Simulation summary

[DFT (PBEsol)] single Al adatom at an Ti-substituted B-type step of Al(111), with every second edge atom replaced by Ti (remark: the added element's arrangement is assumed): nearest-neighbor Al distance at the step foot = 2.68 Å, QTAIM charge at the foot of the step = -0.15 e, absolute Hirshfeld spin moment at the foot of the step = 0.00 μ_B